First-principles data

## Ti(NH2)Cl3/TiN(100) with mixed N/Ti termination
rev-vdW-DF2 results
shortest bond from adsorbate Ti to surface N: 1.94 Å
shortest bond from adsorbate Ti to surface Ti: 2.95 Å
shortest bond from adsorbate Cl to surface Ti: 2.53 Å
shortest bond from adsorbate N to surface Ti: 2.17 Å
longest Ti-Cl bond length within the adsorbate: 2.41 Å
Ti-N bond length within the adsorbate: 2.06 Å

## CH2CH* dissociation to CH2* + CH* on TaSi2(10-12)-Si
harmonic transition-state theory on rev-vdW-DF2 results
remark: this method missed its lab check on barriers
log10 of the forward rate constant in s⁻¹ (200 °C): 5.9
log10 of the forward rate constant in s⁻¹ (300 °C): 7.2
log10 of the forward rate constant in s⁻¹ (400 °C): 8.0